Computed values

Q: What does r2SCAN shifted to the HSE06 gap give for LiAgZrSe3 (space group P21/m)?
A: The computed optical absorption onset relative to Eg is 0.26 eV, the energy at which direct absorption first reaches 10 per micrometre is 2.02 eV, the absorption coefficient at 589 nm from direct transitions is 13 per μm and the theoretical maximum power conversion efficiency of a 0.5 μm thick solar cell from direct absorption is 22.8 %.

Task: estimate the r²SCAN result for LaZrNbN3 (space group P21/m).
Answer: resistivity–mean free path product along the worst axis 52.9 ×10⁻¹⁶ Ω m²

Task: estimate the r²SCAN result for MgPdAgIn (space group F-43m).
Answer: ε′(633 nm) -7.5 and optical dielectric constant (imaginary part, 633 nm) 1.5

Task: estimate the r²SCAN result for TaRuPt2 (space group P4/mmm).
Answer: computed energy band gap 0.00 eV